Q: What does PBEsol+D3 give for Zn3SeTe2 [P3m1]?
A: The volume is 26.1 Å³ per atom.

Q: What does SevenNet-0 (machine-learned potential) give for InCu3O2 [R-3m] (remark: doubtful: it relaxed to a cell whose proportions differ from the given one's by over 8%)?
A: The bulk modulus is 76 GPa.